Calculations on the reaction [C2H2N3]* + MoCl5 → Cl* + [C2H2N3]MoCl4 at a full inhibitor layer of 1,2,4-triazole (bound by triazole + NH2* → C2H2N3* + NH3; 3.4 per nm²) on amorphous Si3N4 with surface densities of 4.3 NH2 and 4.3 NH per nm² (at a gas pressure of 10 Pa, in a 1.16 nm² simulation cell) with transition-state theory on rev-vdW-DF2//r2SCAN+rVV10 (remark: not checked against measurements; from a constrained structure, not a true saddle; its edge-sharing tetrahedra may be unusually reactive; one patch of a glass that a learned potential made; the slab has a lower form; with estimated vibrations) yield a Arrhenius activation energy of the reaction from the adsorbed state (400 °C) of 2.44 eV, a log10 of the rate constant of the reaction from the adsorbed state in s⁻¹ (400 °C) of -5.1, a log10 of the reverse rate constant in s⁻¹ (400 °C) of 1.8 and a log10 of the reaction probability per collision (400 °C) of -14.1.

With HSE06 ΔSCF on r2SCAN geometries, we obtain for a defect pair of an O substitutional on N and an O substitutional on N in w-aluminium nitride (charge 0, atom: Al with 1 O at 1.80 Å, 2 N at 1.89 to 1.90 Å and 1 Al at 2.56 Å, 1.8 Å from the defect) (remark: such values missed their lab check, which had only other elements) a core-level Al 2p binding-energy shift (relative to the perfect crystal) of -0.33 eV.

Calculations on the gas-phase ion-pair formation e⁻ + 4-MeOC6H4NH2 → C7H8NO⁺ (SMILES COc1ccc([NH])cc1) + H⁻ + e⁻ (parent molecule: 4-methoxyaniline) with B2GP-PLYP-D3(BJ)//ωB97X-D3(BJ) (remark: not checked against measurements) yield a thermochemical threshold energy at 0 K of 10.17 eV.

With RPBE//rev-vdW-DF2, we obtain for the loss of one N(CH3)2 ligand from Al(N(CH3)2)2(acac)* to form Al(N(CH3)2)(acac)* and N(CH3)2* on the Al/Co termination of CoAl(110) (acac: acetylacetonate) (remark: this method puts whole depositions too far uphill) a reaction energy (each species adsorbed separately) of -0.93 eV.